First-principles data

## Ag2P3 (C2/m), H in an interstitial position, at the chemical potential limit most favorable to the defect
r2SCAN with HSE06 band edges results
formation energy with Fermi level in mid gap: 1.21 eV